Simulation summary

fluorite-type MgF2; PBEsol; calculated smallest direct gap 6.914 eV [experiment: MgF2 (P42/mnm): band gap 12.0 eV]
Sc5Co4Ga [P4/mmm]; PET-OMat-S (machine-learned potential); formation energy -0.42 eV per atom